Computed values

Compound  Space group  Functional  Calculated energy band gap [eV]
ZrY2LaN4  #10  r2SCAN meta-GGA  0.00
PdCs2At2Cl4  #139  r2SCAN+rVV10  0.80